Simulation summary

r²SCAN run on inverse spinel NiFe2O4 (Imma), (121) surface (remark: may be polar) finished: surface energy = 1.53 J/m²
r2SCAN+rVV10 run on Cd2 Cu1 Ga1 Te4 (1 0 1) (#121) finished: surface energy = 0.49 J/m²
r²SCAN run on As1 Nb1 Si1 (0 0 1) (#129) finished: surface energy = 0.92 J/m²
r2SCAN+rVV10 run on Ba3CoO5 (P4/ncc), (111) surface finished: surface energy = 0.94 J/m²
r²SCAN run on Ba4 Cu5 Nd2 O14 Ta1 (1 1 0) (#123) finished: surface energy = 1.44 J/m²
PBEsol run on Au4 Cu1 Ta5 (0 1 0) (#65) finished: surface energy = 1.92 J/m²
r²SCAN run on MgHf(BO3)2 (R-3), (0001) surface finished: surface energy = 1.16 J/m²
r²SCAN run on Ir1 La2 (0001) (#164) finished: surface energy = 0.29 J/m²